Task: estimate the r²SCAN result for a Sr_Hf-H_i pair in monoclinic HfO2 in P2_1/c, monoclinic (in the q = -1 charge state).
Answer: Q_Hf (Bader, single atom at r = 4.0 Å from the defect centre) 2.64 e and Q_O (Bader, single atom at r = 4.9 Å from the defect centre) -1.35 e